DFT results

crystal & space group & theory & result \\
\hline
TaPtSi & P-62m & r2SCAN & volume 15 Å³/atom \\
K2MgPt2O6 & C2/m & r2SCAN & elastic constant (C44) 31.7 GPa; elastic constant (C55) 30.2 GPa; elastic constant (C66) 73.6 GPa; elastic constant (C15) -12.4 GPa; elastic constant (C25) 15.7 GPa; elastic constant (C35) 1.5 GPa \\
monoclinic Rb$_2$Nb$_2$P$_2$S$_{11}$ & P2$_1$/m & r2SCAN+rVV10 & bulk over shear modulus 2.72; longitudinal sound speed 3.10 km/s; transverse sound speed 1.54 km/s; mean sound speed 1.73 km/s; Debye temperature 175 K; minimum lattice thermal conductivity 0.40 W/(m K) \\
Nb2Cr2C3 & C2/m & r2SCAN & resistivity times mean free path along worst axis 27.8 ×10⁻¹⁶ Ω m² \\